YCrB4 in Pbam / Boltzmann equation in r2SCAN (remark: without scattering by electrons or spins) / highest-to-lowest directional ratio of lattice thermal conductivity κ$_l$ at 300 K obtained by solving the BTE with r2SCAN force constants 1.26 / smallest eigenvalue of the κ$_L$ tensor at 300 K (r2SCAN-BTE) 46.53 W/(m·K) / orientationally averaged κ$_{lat}$ at 300 K from r2SCAN 51.47 W/(m·K)
CrPTe$_3$ in C2/m / Boltzmann equation in r2SCAN+rVV10 (remark: without scattering by spins) / highest-to-lowest directional ratio of lattice thermal conductivity κ$_l$ at 300 K obtained by solving the BTE with r2SCAN force constants 3.87 / κ$_{lat}$ along the lowest-conductivity axis (T = 300 K, r2SCAN+rVV10) 0.621 W/(m·K) / directionally averaged lattice thermal conductivity κ$_L$ at 300 K from the r2SCAN phonon BTE 1.80 W/(m·K)
MoF$_3$ in R$\bar{3}$c / Boltzmann equation in r2SCAN (remark: without scattering by spins) / highest-to-lowest directional ratio of lattice thermal conductivity κ$_l$ at 300 K obtained by solving the BTE with r2SCAN force constants 1.71 / smallest eigenvalue of the κ$_L$ tensor at 300 K (r2SCAN-BTE) 6.21 W/(m·K) / orientationally averaged κ$_{lat}$ at 300 K from r2SCAN 7.67 W/(m·K)
Mg$_6$SeS$_5$ in C2/m / Boltzmann equation in r2SCAN / highest-to-lowest directional ratio of lattice thermal conductivity κ$_l$ at 300 K obtained by solving the BTE with r2SCAN force constants 1.10 / smallest eigenvalue of the κ$_L$ tensor at 300 K (r2SCAN-BTE) 6.09 W/(m·K) / mean phonon Γ/ω (r2SCAN, 300 K) 1.7 % / directionally averaged lattice thermal conductivity κ$_L$ at 300 K from the r2SCAN phonon BTE 6.31 W/(m·K)
SrCaCoN2 in C2/m / Boltzmann equation in r2SCAN (remark: without scattering by spins) / highest-to-lowest directional ratio of lattice thermal conductivity κ$_l$ at 300 K obtained by solving the BTE with r2SCAN force constants 1.93 / smallest eigenvalue of the κ$_L$ tensor at 300 K (r2SCAN-BTE) 4.44 W/(m·K) / directionally averaged lattice thermal conductivity κ$_L$ at 300 K from the r2SCAN phonon BTE 6.72 W/(m·K)
Y$_2$Sc$_2$Ga$_2$O in I4/mmm / Boltzmann equation in r2SCAN (remark: without scattering by electrons; metallic, and in good metals electrons carry most of the heat; the lattice part leaves out scattering by electrons, so may be too high) / highest-to-lowest directional ratio of lattice thermal conductivity κ$_l$ at 300 K obtained by solving the BTE with r2SCAN force constants 2.75 / r2SCAN phonon thermal conductivity κ$_{ph}$ in the direction of poorest heat conduction at 300 K 3.91 W/(m·K) / directionally averaged lattice thermal conductivity κ$_L$ at 300 K from the r2SCAN phonon BTE 8.47 W/(m·K)
Sn$_2$TeS$_2$ in Ama2 / Boltzmann equation in r2SCAN+rVV10 (remark: without scattering by electrons; metallic, and in good metals electrons carry most of the heat; the lattice part leaves out scattering by electrons, so may be too high) / highest-to-lowest directional ratio of lattice thermal conductivity κ$_l$ at 300 K obtained by solving the BTE with r2SCAN force constants 1.79 / smallest eigenvalue of the κ$_L$ tensor at 300 K (r2SCAN-BTE) 0.48 W/(m·K) / directionally averaged lattice thermal conductivity κ$_L$ at 300 K from the r2SCAN phonon BTE 0.62 W/(m·K)
AgCuHgSnTe4 in I-4 / Boltzmann equation in r2SCAN+rVV10 (remark: without scattering by electrons) / highest-to-lowest directional ratio of lattice thermal conductivity κ$_l$ at 300 K obtained by solving the BTE with r2SCAN force constants 1.05 / smallest eigenvalue of the κ$_L$ tensor at 300 K (r2SCAN-BTE) 1.31 W/(m·K) / average lattice thermal conductivity at 300 K (r2SCAN+rVV10) 1.36 W/(m·K)
CuIn$_2$AsTe$_2$ in I$\bar{4}$m2 / Boltzmann equation in r2SCAN (remark: without scattering by electrons) / highest-to-lowest directional ratio of lattice thermal conductivity κ$_l$ at 300 K obtained by solving the BTE with r2SCAN force constants 1.45 / smallest eigenvalue of the κ$_L$ tensor at 300 K (r2SCAN-BTE) 6.70 W/(m·K) / orientationally averaged κ$_{lat}$ at 300 K from r2SCAN 8.7 W/(m·K)
AgHg$_2$InTe$_4$ in I$\bar{4}$2m / Boltzmann equation in r2SCAN+rVV10 (remark: without scattering by electrons) / highest-to-lowest directional ratio of lattice thermal conductivity κ$_l$ at 300 K obtained by solving the BTE with r2SCAN force constants 1.22 / smallest eigenvalue of the κ$_L$ tensor at 300 K (r2SCAN-BTE) 0.56 W/(m·K) / directionally averaged lattice thermal conductivity κ$_L$ at 300 K from the r2SCAN phonon BTE 0.64 W/(m·K)
CuAlSnSe$_4$ in I$\bar{4}$ / Boltzmann equation in r2SCAN+rVV10 / highest-to-lowest directional ratio of lattice thermal conductivity κ$_l$ at 300 K obtained by solving the BTE with r2SCAN force constants 1.29 / smallest eigenvalue of the κ$_L$ tensor at 300 K (r2SCAN-BTE) 4.62 W/(m·K) / mean phonon Γ/ω (r2SCAN+vdW, 300 K) 1.3 % / directionally averaged lattice thermal conductivity κ$_L$ at 300 K from the r2SCAN phonon BTE 5.07 W/(m·K)
Y$_2$SiTe in R$\bar{3}$m / Boltzmann equation in r2SCAN (remark: without scattering by electrons; metallic, and in good metals electrons carry most of the heat; the lattice part leaves out scattering by electrons, so may be too high) / highest-to-lowest directional ratio of lattice thermal conductivity κ$_l$ at 300 K obtained by solving the BTE with r2SCAN force constants 1.07 / smallest eigenvalue of the κ$_L$ tensor at 300 K (r2SCAN-BTE) 12.70 W/(m·K) / orientationally averaged κ$_{lat}$ at 300 K from r2SCAN 13.0 W/(m·K)
La5AuTe4 in I4/m / Boltzmann equation in r2SCAN+rVV10 (remark: without scattering by electrons; metallic, and in good metals electrons carry most of the heat; the lattice part leaves out scattering by electrons, so may be too high) / highest-to-lowest directional ratio of lattice thermal conductivity κ$_l$ at 300 K obtained by solving the BTE with r2SCAN force constants 1.98 / smallest eigenvalue of the κ$_L$ tensor at 300 K (r2SCAN-BTE) 7.45 W/(m·K) / average lattice thermal conductivity at 300 K (r2SCAN+rVV10) 9.89 W/(m·K)
CdIn2SnAs4 in I-42m / Boltzmann equation in r2SCAN+rVV10 (remark: without scattering by electrons) / highest-to-lowest directional ratio of lattice thermal conductivity κ$_l$ at 300 K obtained by solving the BTE with r2SCAN force constants 1.04 / smallest eigenvalue of the κ$_L$ tensor at 300 K (r2SCAN-BTE) 12.10 W/(m·K) / average lattice thermal conductivity at 300 K (r2SCAN+rVV10) 12.43 W/(m·K)
AgGeAs in C2 / Boltzmann equation in r2SCAN+rVV10 (remark: without scattering by electrons; metallic, and in good metals electrons carry most of the heat; the lattice part leaves out scattering by electrons, so may be too high) / highest-to-lowest directional ratio of lattice thermal conductivity κ$_l$ at 300 K obtained by solving the BTE with r2SCAN force constants 2.72 / smallest eigenvalue of the κ$_L$ tensor at 300 K (r2SCAN-BTE) 3.68 W/(m·K) / directionally averaged lattice thermal conductivity κ$_L$ at 300 K from the r2SCAN phonon BTE 7.37 W/(m·K) / direction-averaged lattice thermal conductivity κ$_L$ for 20 nm grains at 300 K from dispersion-corrected r2SCAN 2.777 W/(m·K)
RuAs$_4$ in C2/m / Boltzmann equation in r2SCAN (remark: without scattering by electrons) / highest-to-lowest directional ratio of lattice thermal conductivity κ$_l$ at 300 K obtained by solving the BTE with r2SCAN force constants 1.54 / smallest eigenvalue of the κ$_L$ tensor at 300 K (r2SCAN-BTE) 19.24 W/(m·K) / orientationally averaged κ$_{lat}$ at 300 K from r2SCAN 24.9 W/(m·K)
Nd$_2$PbO in P4/nmm / Boltzmann equation in r2SCAN (remark: without scattering by electrons; metallic, and in good metals electrons carry most of the heat; the lattice part leaves out scattering by electrons, so may be too high) / highest-to-lowest directional ratio of lattice thermal conductivity κ$_l$ at 300 K obtained by solving the BTE with r2SCAN force constants 2.74 / smallest eigenvalue of the κ$_L$ tensor at 300 K (r2SCAN-BTE) 4.01 W/(m·K) / directionally averaged lattice thermal conductivity κ$_L$ at 300 K from the r2SCAN phonon BTE 8.66 W/(m·K) / mean phonon thermal conductivity κ$_{ph}$ at 300 K and 20 nm grain size calculated with the r2SCAN functional 3.51 W/(m·K)
stannite-type Cu$_2$ZnSiSe$_4$ / Boltzmann equation in r2SCAN+rVV10 / highest-to-lowest directional ratio of lattice thermal conductivity κ$_l$ at 300 K obtained by solving the BTE with r2SCAN force constants 1.10 / smallest eigenvalue of the κ$_L$ tensor at 300 K (r2SCAN-BTE) 5.61 W/(m·K) / mean phonon Γ/ω (r2SCAN+vdW, 300 K) 2.1 % / directionally averaged lattice thermal conductivity κ$_L$ at 300 K from the r2SCAN phonon BTE 6.00 W/(m·K)
Ba$_2$AgCoN$_2$ in Pmmm / Boltzmann equation in r2SCAN (remark: without scattering by electrons or spins) / highest-to-lowest directional ratio of lattice thermal conductivity κ$_l$ at 300 K obtained by solving the BTE with r2SCAN force constants 6.30 / smallest eigenvalue of the κ$_L$ tensor at 300 K (r2SCAN-BTE) 2.13 W/(m·K) / directionally averaged lattice thermal conductivity κ$_L$ at 300 K from the r2SCAN phonon BTE 6.73 W/(m·K)
CuIn$_3$Sb$_2$Te$_2$ in P$\bar{4}$m2 / Boltzmann equation in r2SCAN (remark: without scattering by electrons) / highest-to-lowest directional ratio of lattice thermal conductivity κ$_l$ at 300 K obtained by solving the BTE with r2SCAN force constants 1.32 / smallest eigenvalue of the κ$_L$ tensor at 300 K (r2SCAN-BTE) 5.64 W/(m·K) / orientationally averaged κ$_{lat}$ at 300 K from r2SCAN 6.83 W/(m·K)
In$_5$SnSb$_3$Te in P1 / Boltzmann equation in r2SCAN+rVV10 (remark: without scattering by electrons) / highest-to-lowest directional ratio of lattice thermal conductivity κ$_l$ at 300 K obtained by solving the BTE with r2SCAN force constants 1.04 / smallest eigenvalue of the κ$_L$ tensor at 300 K (r2SCAN-BTE) 5.58 W/(m·K) / average lattice thermal conductivity at 300 K (r2SCAN+rVV10) 5.69 W/(m·K)
PdSi$_{64}$ in P$\bar{4}$3m / Boltzmann equation in r2SCAN / highest-to-lowest directional ratio of lattice thermal conductivity κ$_l$ at 300 K obtained by solving the BTE with r2SCAN force constants 1.00 / smallest eigenvalue of the κ$_L$ tensor at 300 K (r2SCAN-BTE) 7.67 W/(m·K) / mean phonon Γ/ω (r2SCAN, 300 K) 1.8 % / directionally averaged lattice thermal conductivity κ$_L$ at 300 K from the r2SCAN phonon BTE 7.67 W/(m·K)
Hg3ZnTe4 in I-42m / Boltzmann equation in r2SCAN+rVV10 (remark: without scattering by electrons) / highest-to-lowest directional ratio of lattice thermal conductivity κ$_l$ at 300 K obtained by solving the BTE with r2SCAN force constants 1.16 / smallest eigenvalue of the κ$_L$ tensor at 300 K (r2SCAN-BTE) 0.55 W/(m·K) / average lattice thermal conductivity at 300 K (r2SCAN+rVV10) 0.61 W/(m·K)
Pr$_4$Mg$_5$Ge$_6$ in Cmc2$_1$ / Boltzmann equation in r2SCAN (remark: without scattering by electrons; metallic, and in good metals electrons carry most of the heat; the lattice part leaves out scattering by electrons, so may be too high) / highest-to-lowest directional ratio of lattice thermal conductivity κ$_l$ at 300 K obtained by solving the BTE with r2SCAN force constants 1.68 / smallest eigenvalue of the κ$_L$ tensor at 300 K (r2SCAN-BTE) 2.17 W/(m·K) / orientationally averaged κ$_{lat}$ at 300 K from r2SCAN 2.67 W/(m·K)
Hf$_6$ON in R$\bar{3}$ / Boltzmann equation in r2SCAN (remark: without scattering by electrons; metallic, and in good metals electrons carry most of the heat; the lattice part leaves out scattering by electrons, so may be too high) / highest-to-lowest directional ratio of lattice thermal conductivity κ$_l$ at 300 K obtained by solving the BTE with r2SCAN force constants 1.17 / smallest eigenvalue of the κ$_L$ tensor at 300 K (r2SCAN-BTE) 13.11 W/(m·K) / orientationally averaged κ$_{lat}$ at 300 K from r2SCAN 13.84 W/(m·K)
Gd6NiTe2 in P-62m / Boltzmann equation in r2SCAN (remark: without scattering by electrons or spins; metallic, and in good metals electrons carry most of the heat; the lattice part leaves out scattering by electrons, so may be too high) / highest-to-lowest directional ratio of lattice thermal conductivity κ$_l$ at 300 K obtained by solving the BTE with r2SCAN force constants 1.43 / smallest eigenvalue of the κ$_L$ tensor at 300 K (r2SCAN-BTE) 2.03 W/(m·K) / orientationally averaged κ$_{lat}$ at 300 K from r2SCAN 2.31 W/(m·K)
MgMnTe$_2$ in P$\bar{4}$m2 / Boltzmann equation in r2SCAN+rVV10 (remark: without scattering by spins) / highest-to-lowest directional ratio of lattice thermal conductivity κ$_l$ at 300 K obtained by solving the BTE with r2SCAN force constants 1.05 / smallest eigenvalue of the κ$_L$ tensor at 300 K (r2SCAN-BTE) 10.12 W/(m·K) / average lattice thermal conductivity at 300 K (r2SCAN+rVV10) 10.27 W/(m·K)
Mg4CdS5 in I-4m2 / Boltzmann equation in r2SCAN / highest-to-lowest directional ratio of lattice thermal conductivity κ$_l$ at 300 K obtained by solving the BTE with r2SCAN force constants 2.53 / smallest eigenvalue of the κ$_L$ tensor at 300 K (r2SCAN-BTE) 5.95 W/(m·K) / mean phonon Γ/ω (r2SCAN, 300 K) 0.9 % / directionally averaged lattice thermal conductivity κ$_L$ at 300 K from the r2SCAN phonon BTE 12.03 W/(m·K)
LiScVO$_4$ in Imma / Boltzmann equation in r2SCAN (remark: without scattering by spins) / highest-to-lowest directional ratio of lattice thermal conductivity κ$_l$ at 300 K obtained by solving the BTE with r2SCAN force constants 1.27 / smallest eigenvalue of the κ$_L$ tensor at 300 K (r2SCAN-BTE) 6.28 W/(m·K) / directionally averaged lattice thermal conductivity κ$_L$ at 300 K from the r2SCAN phonon BTE 7.22 W/(m·K)
BaFe2OS2 in Pmmn / Boltzmann equation in r2SCAN (remark: without scattering by spins) / highest-to-lowest directional ratio of lattice thermal conductivity κ$_l$ at 300 K obtained by solving the BTE with r2SCAN force constants 1.59 / smallest eigenvalue of the κ$_L$ tensor at 300 K (r2SCAN-BTE) 3.48 W/(m·K) / orientationally averaged κ$_{lat}$ at 300 K from r2SCAN 4.33 W/(m·K)
InGa$_7$As$_8$ in F$\bar{4}$3m / Boltzmann equation in r2SCAN+rVV10 / highest-to-lowest directional ratio of lattice thermal conductivity κ$_l$ at 300 K obtained by solving the BTE with r2SCAN force constants 1.00 / smallest eigenvalue of the κ$_L$ tensor at 300 K (r2SCAN-BTE) 25.20 W/(m·K) / mean relative phonon linewidth at 300 K (BTE, r2SCAN) 0.57 % / average lattice thermal conductivity at 300 K (r2SCAN+rVV10) 25.2 W/(m·K)
AgZn$_2$GaS$_4$ in I$\bar{4}$2m / Boltzmann equation in r2SCAN / highest-to-lowest directional ratio of lattice thermal conductivity κ$_l$ at 300 K obtained by solving the BTE with r2SCAN force constants 1.17 / smallest eigenvalue of the κ$_L$ tensor at 300 K (r2SCAN-BTE) 4.34 W/(m·K) / mean phonon Γ/ω (r2SCAN, 300 K) 1.7 % / directionally averaged lattice thermal conductivity κ$_L$ at 300 K from the r2SCAN phonon BTE 4.83 W/(m·K)